formula & symmetry & method & magnetic moment [μB per atom] \\
\hline
trigonal LaMgSi$_{2}$ & P-3m1 & r2SCAN meta-GGA & 0.00 \\
tetragonal Pb$_{5}$O$_{4}$ & P4/n & r²SCAN+rVV10 & 0.00 \\